{"compound": "the gas-phase reaction MoH2Cp2 + Si(NH2)3 → MoHCp2 + SiH(NH2)3", "system": "second reactant: a molecular model of a K centre, which is a threefold Si with an unpaired electron; surface modeled: silicon nitride", "method": "ωB97X-D3(BJ)", "Mo-H distance (reacting bond in the first reactant) [Å]": 1.67, "Mo-H Mayer bond order (reacting bond in the first reactant)": 0.84, "Hirshfeld charge on the Mo in the first reactant [e]": 0.35}
{"compound": "gas-phase insertion MoH2Cp2 + SiF2 → MoH(SiHF2)Cp2", "method": "ωB97X-D3(BJ)", "Mo-H distance (broken bond, in the product) [Å]": 3.38, "Mo-H Mayer bond order (broken bond, in the product)": 0.02, "Mo-Si distance (new bond in the product) [Å]": 2.44, "Mo-Si Mayer bond order (new bond in the product)": 0.92, "Si-H distance (new bond in the product) [Å]": 1.49, "Si-H Mayer bond order (new bond in the product)": 0.91}